A Hf atom occupying a Ge lattice site in quartz-type germania was studied in r2SCAN (remark: this charge state isn't settled), where its m_loc(Hf), q = +3, PAW-sphere projection equals -0.04 Bohr magnetons.